{"compound": "hydroxylated hexagonal La2O3(0001) (rearranged, surface OH) with 3.3 HCl/nm² adsorbed", "system": "1.20 nm² cell", "method": "r2SCAN+rVV10", "remark": "a rebuilt layer, which a real surface needn't reach; from a provisional projection", "initial mean ICOHP of intact O–La backbonds, surface O later bonded to 1 added H [eV]": -3.77}